DFT results

ZnMg2CdS3Se in Cm, biaxially strained by +1.2% in the (001) plane by PBEsol+D3(BJ) -> volume 22.5 Å3/atom